Computed values

Ca2ZnF6 (P-31m) by r²SCAN+rVV10 => heat of formation -3.6 eV atom⁻¹
CuHg2BS4 (I-4) by r2SCAN => heat of formation -0.3 eV atom⁻¹
LiPdIn2 (Fm-3m) by r2SCAN => heat of formation -0.5 eV atom⁻¹
TiSnO4 (P-42_1m) by r²SCAN+rVV10 => heat of formation -2.6 eV atom⁻¹
BaGaF5 (P212121) by r²SCAN+rVV10 => heat of formation -3.6 eV atom⁻¹
Ba2ZnTeO6 (Fm-3m) by HSE06 => heat of formation -2.0 eV atom⁻¹
Al2SnO4 (Ama2) by r2SCAN => heat of formation -2.7 eV atom⁻¹
KPb2(CO3)2F (P6_3/mmc) by r²SCAN+rVV10 => heat of formation -1.8 eV atom⁻¹
Zr4AsTe5 (C2/m) by r2SCAN => heat of formation -1.1 eV atom⁻¹
LiMg6NiO8 (I4/mmm) by r²SCAN+U => heat of formation -2.7 eV atom⁻¹
copper(I) tetrathiophosphate (P-43m), without spin polarization by r2SCAN => heat of formation -0.2 eV atom⁻¹
Cs7BaPd4I24 (Fmm2) by HSEsol => heat of formation -1.0 eV atom⁻¹
AgCO2N3 (Pbcm) by r2SCAN => heat of formation 0.2 eV atom⁻¹
Zr2AlSi2 (Immm) by r2SCAN => heat of formation -0.8 eV atom⁻¹
TbPd5Ge (P4/mmm) by r2SCAN => heat of formation -0.8 eV atom⁻¹
Ba3Ru2IrO9 (R-3m) by r2SCAN => heat of formation -2.0 eV atom⁻¹
Nb3Be3Ga2 (Cmcm) by r2SCAN => heat of formation -0.4 eV atom⁻¹
MgCdTeS (R3m) by r²SCAN+rVV10 => heat of formation -1.0 eV atom⁻¹
Cs2AgScCl6 (Fm-3m) by r²SCAN+rVV10 => heat of formation -2.2 eV atom⁻¹
CuGa15Bi8P8 (C2) by r²SCAN+rVV10 => heat of formation -0.2 eV atom⁻¹
CsAg3Se2 (C2/m) by r²SCAN+rVV10 => heat of formation -0.5 eV atom⁻¹
VAl (Cmmm) by r2SCAN => heat of formation -0.3 eV atom⁻¹
ScSbS3 (P2_1/m) by r2SCAN => heat of formation -1.2 eV atom⁻¹
Na5YO4 (Pbca) by r²SCAN+rVV10 => heat of formation -2.0 eV atom⁻¹
cubic yttrium sesquioxide by r²SCAN+U+rVV10 => heat of formation -4.0 eV atom⁻¹ [experimental value: formation enthalpy = -1905.3 kJ/mol (298 K)]
Y8Sc23TcO48 (P2) by r2SCAN => heat of formation -3.7 eV atom⁻¹
Cu2GeTeS2 (Cc) by r2SCAN => heat of formation -0.3 eV atom⁻¹
SrLa3MgAlO8 (Amm2) by r2SCAN => heat of formation -3.5 eV atom⁻¹
Hg2GeSiP4 (I-4) by r²SCAN+rVV10 => heat of formation -0.1 eV atom⁻¹
RbVN2 (I-42d) by r2SCAN => heat of formation -0.9 eV atom⁻¹
gallium antimonate (Cmmm) by r²SCAN+rVV10 => heat of formation -1.9 eV atom⁻¹
CoZr32Te31 (Cm) by r2SCAN => heat of formation -1.0 eV atom⁻¹